Calculated properties

r2SCAN shifted to the HSE06 gap gives wittichenite-type Cu$_3$SbS$_3$ a refractive index n (λ → ∞) of 2.91, a high-frequency dielectric constant ε$_∞$ of 8.45, an index of refraction at 589 nm of 3.31, a long-wavelength birefringence of 0.247, a refractive-index anisotropy at 589 nm of 0.326 and a direct optical absorption onset E$_{onset}$ at 1 μm⁻¹ of 2.30 eV.
r2SCAN+rVV10 shifted to the HSE06 gap gives Ag3VSe4 in P-43m a refractive index n (λ → ∞) of 2.59, a high-frequency dielectric constant ε$_∞$ of 6.70, an index of refraction at 589 nm of 3.36, a direct optical absorption onset E$_{onset}$ at 1 μm⁻¹ of 2.04 eV, a calculated absorption threshold measured from the band-gap energy of 0.47 eV and a direct optical absorption onset E$_{onset}$ at 10 μm⁻¹ of 2.24 eV.
r2SCAN shifted to the HSE06 gap predicts that UH2Te in Pmmn, no. 59 has a refractive index n (λ → ∞) of 3.66, a high-frequency dielectric constant ε$_∞$ of 13.4, an index of refraction at 589 nm of 3.69, a long-wavelength birefringence of 0.397, a refractive-index anisotropy at 589 nm of 0.437 and a direct optical absorption onset E$_{onset}$ at 1 μm⁻¹ of 1.22 eV.
r2SCAN shifted to the HSE06 gap predicts that Ag$_2$TiTe$_3$O$_{12}$ in C2/m, No. 12 has a refractive index n (λ → ∞) of 1.96, a high-frequency dielectric constant ε$_∞$ of 3.83, an index of refraction at 589 nm of 2.02, a long-wavelength birefringence of 0.087, a refractive-index anisotropy at 589 nm of 0.110 and a direct optical absorption onset E$_{onset}$ at 1 μm⁻¹ of 3.19 eV.